{"compound": "amorphous Si2N2O", "system": "reaction Si-N + H2 → Si-H + H-N of one molecule with one Si-N bond, at one 1.73 Å bond picked as typical, with the attacked Si bonded to 1 O and 3 N, and the leaving N to 3 Si at angles of 86° and 119° to the bond", "method": "r2SCAN+rVV10", "remark": "this method missed its lab check on reaction energies; a learned potential made the glass; the attacked bond doesn't fully break", "reaction energy (from the free gas and the empty glass, negative if favourable) [eV]": 1.72}
{"compound": "the reaction TiF4* → TiF3* + F* on Si-terminated C54-TiSi2(111) precovered with 8.8 Si per nm²", "system": "1.36 nm² cell", "method": "harmonic transition-state theory on RPBE//rev-vdW-DF2", "remark": "DFT didn't follow the whole path; the saddle is mainly another motion than the bond's breaking", "log10 of the backward rate constant in s⁻¹ (300 °C, per site at unit coverages)": 6.8, "log10 of the reaction probability per collision from the gas (300 °C)": -12.0}